DFT results

Crystal & Space group & System & Method & Remark & Result & experiment \\
\hline
orthorhombic yttrium barium copper oxide (YBa$_2$Cu$_3$O$_7$) & Pmmm, No. 47 & - & GGA-PBEsol & - & near-Fermi-level density of states (DOS, window half-width ≈ 0.4 eV) 0.313 states/eV per atom & - \\
tetragonal Bi$_2$OS$_2$ & P4/nmm, No. 129 & 2D form, 2 monolayers & PET-MAD-S 1.6+D3(BJ) (machine-learned potential) & - & cleavage energy E$_{cl}$ 0.59 J/m² & - \\
orthorhombic ordered Si$_{0.5}$Sn$_{0.5}$ & Pmma, No. 51 & Sb-for-Si substitution, 25% Sb substitution & GGA-PBEsol & - & lattice parameter along the a axis 4.595 angstrom; lattice parameter b 4.264 angstrom; c-axis lattice parameter 5.879 angstrom; ⟨d$_{NN}$⟩ (dopant site, 4-fold coordination) 2.780 angstrom; volume change per atom 8.023 % & - \\
rhombohedral Sn$_3$SSe$_5$ & R3, No. 146 & 2D form, 2 monolayers & PBE+D3(BJ) & doubtful & electron affinity χ 5.31 eV & - \\
orthorhombic GaAl$_2$BN$_4$ & Aem2, No. 39 & neutral Ga vacancy defect, 32-atom supercell & PBEsol+D3 & - & total spin magnetic moment of the cell 3 μ_B; largest on-site spin moment 0.250 μ_B & - \\
L10 PdPt & P4/mmm & - & MACE-MPA-0 (machine-learned potential) & - & atomic volume 15.4 Å3/atom & - \\
orthorhombic copper indium selenide(100) & Pmn2$_1$, No. 31 & film thickness 4.1 Å & GGA-PBE & - & electron affinity χ 4.42 eV & CuInSe2 (chalcopyrite, I-42d): electron affinity 4.7 eV \\
trigonal Al$_2$Ga$_3$BN$_6$ & P3m1, No. 156 & - & GGA-PBEsol & - & mass per unit volume 4.948 g cm⁻³; mean NN distance 1.782 angstrom; lattice parameter along the a axis 6.102 angstrom; c-axis lattice parameter 7.450 angstrom; avg. distance from B to its 4 NNs 1.646 angstrom; avg. distance from Ga to its 4 NNs 1.943 angstrom & - \\